DFT results

According to r²SCAN-D4//ωB97X-D3(BJ), the gas-phase dissociation Ru(CO)4(NCMe) → Ru(CO)4 + MeCN (NCMe: acetonitrile) (remark: not checked against measurements) has a BDE at 0 K of 0.94 eV. According to PBE0-D3(BJ)//ωB97X-D3(BJ), the removal of OH from gaseous InCl2(OH) to leave InCl2 (remark: not checked against measurements) has a BDE at 0 K of 3.31 eV. According to r²SCAN-D4//ωB97X-D3(BJ), LaI2 → LaI + I (gas phase) (remark: not checked against measurements; includes a large, rough spin-orbit shift; a ground state's spin is unsure) has a BDE at 0 K of 3.78 eV. At the PBE0-D3(BJ)//ωB97X-D3(BJ) level, the gas-phase dissociation SbCl2(OEt) → SbCl2 + OEt (remark: not checked against measurements; a structure keeps a stray imaginary mode) shows a BDE at 0 K of 2.92 eV. According to PBE0-D3(BJ)//ωB97X-D3(BJ), BH(NH2) → B(NH2) + H (gas phase) (remark: not checked against measurements) has a BDE at 0 K of 3.14 eV. According to ωB97M-V//ωB97X-D3(BJ), the removal of CO from gaseous Mo(CO)2 to leave Mo(CO) (remark: not checked against measurements; a ground state's spin is unsure) has a BDE at 0 K of 1.60 eV. According to B2GP-PLYP-D3(BJ)//ωB97X-D3(BJ), the removal of OH from gaseous AsO(OH) to leave AsO (remark: not checked against measurements) has a BDE at 0 K of 3.88 eV. At the PBE0-D3(BJ)//ωB97X-D3(BJ) level, FeOBr2 → FeBr2 + O (gas phase) (remark: not checked against measurements) shows a BDE at 0 K of 2.20 eV. At the r²SCAN-D4//ωB97X-D3(BJ) level, the gas-phase dissociation SiF2(OiPr) → SiF(OiPr) + F (remark: not checked against measurements) shows a BDE at 0 K of 4.77 eV. At the PBE0-D3(BJ)//ωB97X-D3(BJ) level, the gas-phase dissociation Si(NiPr2) → Si + NiPr2 (remark: not checked against measurements) shows a BDE at 0 K of 3.82 eV. According to PBE0-D3(BJ)//ωB97X-D3(BJ), the gas-phase dissociation pyridine → C5H4N (SMILES [c]1ccncc1) + H (remark: not checked against measurements) has a BDE at 0 K of 4.62 eV. At the ωB97M-V//ωB97X-D3(BJ) level, the gas-phase dissociation Al(CH2Ph)Cl2 → Al(CH2Ph)Cl + Cl (remark: not checked against measurements) shows a BDE at 0 K of 5.14 eV. At the r²SCAN-D4//ωB97X-D3(BJ) level, the removal of OH from gaseous WO2(OH) to leave WO2 (remark: not checked against measurements) shows a BDE at 0 K of 5.34 eV. According to r²SCAN-D4//ωB97X-D3(BJ), H2CS → HCS + H (gas phase) (remark: not checked against measurements) has a BDE at 0 K of 3.73 eV. According to PBE0-D3(BJ)//ωB97X-D3(BJ), the gas-phase dissociation FeCl2(CO)4 → FeCl2(CO)3 + CO (remark: not checked against measurements; a ground state's spin is unsure) has a BDE at 0 K of 0.72 eV. According to r²SCAN-D4//ωB97X-D3(BJ), the removal of NO from gaseous Co(CO)(NO)(N2) to leave Co(CO)(N2) (remark: not checked against measurements; the double hybrid and the other functionals disagree) has a BDE at 0 K of 2.21 eV. At the PBE0-D3(BJ)//ωB97X-D3(BJ) level, the removal of CO from gaseous RuCl2(CO)2 to leave RuCl2(CO) (remark: not checked against measurements) shows a BDE at 0 K of 1.69 eV. At the PBE0-D3(BJ)//ωB97X-D3(BJ) level, the gas-phase dissociation AlCl(OH2) → AlCl + H2O (remark: not checked against measurements) shows a BDE at 0 K of 0.33 eV. At the r²SCAN-D4//ωB97X-D3(BJ) level, the gas-phase dissociation ZnH(OtBu) → Zn(OtBu) + H (remark: not checked against measurements) shows a BDE at 0 K of 3.36 eV. At the B2GP-PLYP-D3(BJ)//ωB97X-D3(BJ) level, the gas-phase dissociation GeH2Et → GeH2 + C2H5 (remark: not checked against measurements) shows a BDE at 0 K of 2.02 eV. At the r²SCAN-D4//ωB97X-D3(BJ) level, POCl2 → POCl + Cl (gas phase) (remark: not checked against measurements) shows a BDE at 0 K of 1.97 eV. According to PBE0-D3(BJ)//ωB97X-D3(BJ), the gas-phase dissociation Sn(acac) → Sn + acac (acac: acetylacetonato) (remark: not checked against measurements; an atom's spin-orbit lowering may be too small) has a BDE at 0 K of 3.54 eV. At the PBE0-D3(BJ)//ωB97X-D3(BJ) level, SiH2(OH)2 → SiH(OH)2 + H (gas phase) (remark: not checked against measurements) shows a BDE at 0 K of 3.81 eV. According to B2GP-PLYP-D3(BJ)//ωB97X-D3(BJ), the gas-phase dissociation CoCp(C2H4)2 → CoCp(C2H4) + C2H4 (remark: not checked against measurements; the double hybrid and the other functionals disagree; spin-contaminated) has a BDE at 0 K of 2.11 eV.